In3Sn2 (space group Fmmm, #69) | DFT-LDA (remark: without LO-TO splitting) | top optical phonon: 104 cm⁻¹
AgCuIn (space group P3m1) | MACE-MPA-0 (machine-learned potential) | energy of formation: 0.1 eV per atom
Cs2HBr (space group P4/mmm) | HSE06@PBE | calculated band gap: 3.8 eV
SnPbSi (space group P3m1, #156), lattice fixed to that of SnGeSi | GGA-PBE | density of states within about 0.4 eV of the Fermi level: 0.353 states/eV per atom